With rev-vdW-DF2 on r2SCAN+rVV10 geometries, we obtain for the reaction Se-Se + H2S → Se-SH + H-Se of one molecule with one Se-Se bond in GeSe2 glass (at one 2.34 Å bond picked for a low transition state and for a low product, with the attacked Se bonded to 1 Se and 1 Ge, and the leaving Se to 1 Se and 1 Ge at an angle of 101° to the bond) (remark: barely checked against measurements; a learned potential made the glass; other bonds change too; probably about 0.2 eV too low, to judge by coupled cluster on molecules; a higher saddle may lie on the way) an E_act with respect to the molecule's most favorable state next to the bond of 1.09 eV.